Calculations on VHf2SSe5 (space group Cm) (on the lattice of VPt2SSe5) with rev-vdW-DF2 yield a mean distance to the nearest neighbour of 2.526 Å and a mean distance from the Hf site to its 6 nearest neighbours of 2.609 Å.
Calculations on tetragonal Rh5TlAl4 (space group P4/mmm, #123) with PBEsol yield a volume of 14.0 Å³/atom.
With r²SCAN, we obtain for rhombohedral In3Ga3PAs5 (space group R3, #146) (+0.5% uniaxial strain along [0001]) an energy relative to the unstrained cell of 0.176 meV/atom and a uniaxial stress, positive in tension of 0.563 GPa.
With PBEsol, we obtain for hexagonal MgBi (space group P63/mmc, #194) (remark: doubtful) a density of states within about 0.2 eV of the Fermi level of 0.575 states/eV per atom.
With HSE06, we obtain for PX-phase PbTiO3 (at 5 GPa) a calculated smallest direct gap of 3.278 eV.
Calculations on monoclinic FrAgSnCl2F4 (space group C2, #5) (+1.6% biaxial strain in the (001) plane, other dimensions held) with PET-MAD-S 1.6 (machine-learned potential) yield an energy relative to the unstrained cell of 2.176 meV/atom and a mean in-plane stress, positive in tension of 0.827 GPa.
Calculations on monoclinic C4H9N7 (space group P21/m, #11) with HSEsol yield an electron effective mass of 1.82 m_e.
With GLLB-SC, we obtain for monoclinic CsLiTeBr4Cl2 (space group C2, #5) (at 4 GPa) a hole mass (harmonic mean over directions) of 3.053 m_e.
With SevenNet-l3i5 (machine-learned potential), we obtain for monoclinic Co3Ni8 (space group C2/m, #12) a shear modulus (Hill average) of 100.4 GPa, a Young's modulus (Hill average) of 262.7 GPa, a Poisson's ratio (Hill average) of 0.308, a longitudinal speed of sound in a polycrystal of 6.333 km/s, a transverse speed of sound in a polycrystal of 3.335 km/s and an elastic Debye temperature of 502.1 K.
With rSCAN, we obtain for InGa2Al3As6 (space group P3m1) a volume of 23.8 Å³/atom.
Calculations on orthorhombic Sn3HfO8 (space group C222, #21) with r²SCAN yield an electron effective mass of 0.34 m_e.
Calculations on rhombohedral GeHfO3 (space group R3m, #160) with PBEsol yield a hole mass (harmonic mean over directions) of 1.360 m_e, a shear modulus (Hill average) of 48.75 GPa, a Young's modulus (Hill average) of 130.0 GPa, an elastic constant C11 of 253.1 GPa and an elastic constant C12 of 143.2 GPa.
With HSE06, we obtain for K2ZrTiO6 (space group Cm) (+1.6% uniaxial strain along [100]) a longest distance from O to its first shell of neighbours of 2.142 Å and a mean transverse strain of -0.430 %.
Calculations on tetragonal NiIr7 (space group I4/mmm, #139) with SG4 yield a bulk modulus of 372 GPa.
With r2SCAN+D3(BJ), we obtain for trigonal HfSn4S4Se6 (space group P3m1, #156) (+1% biaxial strain in the (0001) plane) an onset of strong absorption (10 per μm) of 2.105 eV, a reflectance at 589 nm of 32.19 %, a refractive index at 589 nm of 3.556, an extinction coefficient at 589 nm of 0.468, a refractive index at 193 nm of 2.178 and an extinction coefficient at 193 nm of 2.585.
With r2SCAN+rVV10, we obtain for monoclinic Hf4Ir3Au (space group Pm, #6) a density of states within about 0.2 eV of the Fermi level of 0.604 states/eV per atom.
With LDA, we obtain for 1T-SiTe2 (space group P-3m1, #164) (+1.2% uniaxial strain along [1-100]) a volume of 26.2 Å³/atom.
Calculations on tetragonal Nb3Al2 (space group P4/mbm, #127) (at 20 GPa) with HSE06 yield a density of states within about 0.2 eV of the Fermi level of 0.258 states/eV per atom.
Calculations on monoclinic C10H8N2Te2 (space group P21/c, #14) with rVV10 yield an electron effective mass of 1.73 m_e.
With r²SCAN, we obtain for orthorhombic Ca4La4Sb3As (space group Amm2, #38) a volume of 31.1 Å³/atom.
With HSE06, we obtain for hexagonal Ga2SbAs (space group P-6m2, #187) a density of states within about 0.4 eV of the Fermi level of 0.330 states/eV per atom.
Calculations on monoclinic La2Sc3GaN6 (space group Pm, #6) with GW (G0W0@r2SCAN) yield a calculated smallest direct gap of 0.685 eV.
Calculations on orthorhombic ZnGeO3 (space group Amm2, #38) with rigid-ion Morse (force field) yield a volume of 14.0 Å³/atom.
With HSE06, we obtain for WMoO6 (space group R3m) (-1% biaxial strain in the (0001) plane) an electron effective mass of 0.79 m_e.